Calculated properties

amorphous mixed oxide of indium, gallium and zinc in the atomic proportions 2:2:1, In atom (bonded to 4 O at 2.03 to 2.08 Å), non-defective cell, melt-quench realization 6 by r2SCAN with semicore states (remark: such values missed their lab check, which had only other elements; a learned potential made the glass) => ¹¹⁵In NMR quadrupolar coupling parameter C_Q -252 MHz
amorphous mixed oxide of indium, gallium and zinc in the atomic proportions 4:1:1, In atom (bonded to 6 O at 2.11 to 2.45 Å), non-defective cell, melt-quench realization 3 by r²SCAN (remark: such values missed their lab check, which had only other elements; a learned potential made the glass) => ¹¹⁵In NMR quadrupolar coupling parameter C_Q 287 MHz, EFG tensor asymmetry 0.22